First-principles data

a-Al2O3 with OH coverage of 7.2 nm⁻², surface O atom (bonded to 3 Al; accepting an H bond from O; 2.9 Å below the adsorbate-free surface's top heavy atom) beside intact adsorbed SiH2I2, coverage 0.90 per nm² by r2SCAN+rVV10 (remark: one small patch, and a learned potential made the glass; the surface is metastable, as it has a lower form; partly dissociated, with a bond stretched by over 18%; a bond of the surface opens) → distance from O to its nearest bonded Al neighbour 1.79 Å, longest O–Al bond length 1.93 Å, H···A contact length of the accepted hydrogen bond (D = O) 1.61 Å
methyl-terminated amorphous SiO2 with residual OH (2.8 Si-CH3 and 1.4 OH per nm²), a model of SiOCH, TiBr4 adsorbed on a full inhibitor layer of (dimethylamino)trimethylsilane (bound by SiMe3(NMe2) + H* → SiC3H9* + C2H7N; 0.7 per nm²), 1.45 nm² cell, gas at 10 Pa by transition-state theory on ωB97M-V//r2SCAN+rVV10 (remark: not checked against measurements; one patch of a glass that a learned potential made; the slab may have a lower form; with estimated vibrations) → log10 θ_mol,eq (fractional, non-reactive) at 400 °C -9.6
MoOI(a) → MoO(a) + I(a) on the Mo(321) facet by optB88-vdW//rev-vdW-DF2 (remark: this method puts whole depositions too far uphill) → ΔrE for separately adsorbed species -0.04 eV
RuAl (Pm-3m, No. 221), shear displacement of 1/2[1-11] across the (110) slip plane, under 2% compressive biaxial strain in the plane by DFT-r2SCAN (remark: not checked against measurements; this method probably overstates the magnetism) → unstable stacking energy, atoms relaxed only perpendicular to the fault plane 1147 mJ/m², fraction of the full slip at which the generalized stacking fault energy peaks, relaxed only along the normal 0.52, maximum restoring stress, relaxation along the plane normal only 14.31 GPa, generalized stacking fault energy (GSFE) at the end of the slip path, relaxed only normal to the fault plane 584 mJ/m²